Rb2PbZnF6 (space group Fm-3m) | TASK | calculated band-gap energy 6.0 eV